First-principles data

Crystal & Case & Method & Remark & ΔE_ads (negative for stable adsorption) [eV] \\
\hline
CoCp(CO)2 adsorbed on Si-terminated CoSi2(111) precovered with 8.1 Cl per nm² & cell cross-section 1.49 nm^2 & rev-vdW-DF2 & this method missed its lab check on clean surfaces; the surface itself rearranges & -0.47 \\